Simulation summary

orthorhombic PtBi₂O₆ (P2₁2₁2₁, no. 19), non-spin-polarized
functional: r2SCAN+rVV10
volume per atom: 13.8 A^3/atom

tetragonal AlNiBaSi₂ (P4/nmm, no. 129)
functional: DFT (r2SCAN)
net magnetic moment μ: 0.00 μB per atom

trigonal B₁₃O₆S₉ (P3, no. 143)
functional: hybrid DFT (HSE06)
computed Eg (direct): 4.03 eV

LaHf4Mo2 (Pm)
functional: DFT (r2SCAN)
net magnetic moment μ: 0.01 μB per atom

TiGa3Si2 (Imm2)
functional: DFT (r2SCAN)
E_f: -0.24 eV per atom

La2O3 (P42/mcm), no spin
functional: DFT (r2SCAN)
computed band gap Eg: 1.95 eV
lab value: La2O3 (P-3m1): band gap 5.5 eV

monoclinic TiRhCuAgO₄ (Pm, no. 6)
functional: r2SCAN+U
volume per atom: 12.6 A^3/atom

(101) monoclinic Al₅GaBe₂Si₂N₁₀ surface (P2₁, no. 4)
functional: DFT (r2SCAN)
E_vac − E_VBM: 5.66 eV

hexagonal AlMn₃NbHf (P6₃mc, no. 186)
functional: DFT (r2SCAN)
volume per atom: 15.5 A^3/atom

NaCuVF7 (C2/c)
functional: r2SCAN+U
computed band gap Eg: 1.14 eV

rhombohedral PtRh₂La₃ (R-3, no. 148)
functional: DFT (r2SCAN)
calculated density: 8.90 g cm⁻³
energy above the lowest-energy combination of other phases: 6 meV per atom
cohesion energy: 5.69 eV per atom
Fermi-level density of states: 0.68 per eV per atom

tetragonal Ag₂Cr₅V₃ (P4/nmm, no. 129)
functional: DFT (r2SCAN)
E_f: 0.03 eV per atom